formula & space group & system & functional & remark & result \\
\hline
CeCo2Ga2 & I4/mmm & - & DFT (PBEsol) & doubtful & DOS within ~0.2 eV of E$_F$ 1.388 states/eV per atom \\
cubic FeCsO$_2$ & - & - & DFT (LDA) & not the ground state; doubtful: it includes the strain energy of another functional's geometry & formation energy from the elements -1.49 eV/atom \\
LuRuZn4 & F-43m & - & rMS-RPBEl & - & atomic volume 15.1 Å3/atom \\
tetragonal MoSrNO$_2$ & No. 123 & - & SOGGA & - & DOS within ~0.2 eV of E$_F$ 0.214 states/eV per atom \\
WFe2Ni & P4/mmm & - & r²SCAN-L & - & net magnetic moment μ 0.46 Bohr magnetons per atom \\
orthorhombic PdPu & No. 62 & - & PET-OMat-S (machine-learned potential) & - & Hill-averaged shear modulus G$_H$ 15.88 GPa; VRH-averaged elastic modulus E 44.39 GPa; ν$_{VRH}$ 0.397; longitudinal wave speed c$_L$ in a polycrystal 2.716 km/s; polycrystalline transverse sound velocity 1.121 km/s; Debye temperature from elastic constants 132.8 K \\
cubic ScB$_3$N$_4$ & No. 215 & P-42m configuration & hybrid DFT (HSE06) & doubtful: a label or description may not fit the structure that was computed & computed bandgap energy 4.22 eV \\
tetragonal Mo$_7$Ta & No. 123 & - & r²SCAN-L & - & computed bandgap energy 0.00 eV \\
fcc Ir & No. 225 & +3% [110]/[001] shear strain & optB88-vdW & - & DOS within ~0.2 eV of E$_F$ 0.988 states/eV per atom; ⟨v$_F$⟩ 7.478 10⁵ m/s; E$_{strain}$ 10.56 meV/atom; τ$_{shear}$ 7.290 GPa \\
orthorhombic CdPt$_5$ & No. 65 & - & DFT (r2SCAN) & - & formation energy from the elements -0.16 eV/atom \\
IrCo2PtSi4 & Pmmm & - & revTPSS & - & DOS within ~0.2 eV of E$_F$ 0.440 states/eV per atom; spin polarization near the Fermi level 9.85 %; highest spin magnetic moment among all atomic sites 0.602 μ_B \\
TaGaO2 & R-3m & on the lattice of VGaO2 & hybrid DFT (HSE06) & - & computed bandgap energy 0.00 eV \\
CdN3 & P21/c & at 12 GPa & HSE03 & - & computed direct gap E$_g$,dir 0.878 eV \\
tetragonal CaLi$_2$GeSe$_4$ & No. 121 & - & hybrid DFT (HSE06) & - & atomic volume 23.0 Å3/atom \\
trigonal Ge$_2$Sb$_2$Se$_5$ & No. 164 & ordered P-3m1 structure with 43% unlike-atom pairs & revTPSS & doubtful: it includes the strain energy of another functional's geometry & configurational energy relative to the ordered P-3m1 structure containing 29% unlike pairs 17.65 meV/atom \\
cubic Ni$_3$Sb & No. 221 & - & DFT (PBEsol) & - & DOS within ~0.2 eV of E$_F$ 0.885 states/eV per atom; ⟨v$_F$⟩ 2.761 10⁵ m/s; Hill-averaged shear modulus G$_H$ 72.04 GPa; VRH-averaged elastic modulus E 192.0 GPa; C11 276.6 GPa; C12 148.6 GPa \\